First-principles data

1. W occupying Si sites at the (011) twin plane in C54 TiSi2, 0.88 solute atoms nm⁻², cell setting with a shortest and c longest: RPBE (remark: not checked against measurements) segregation energy from the same sort of site in bulk TiSi2 (negative if bound) (most stable site) -0.32 eV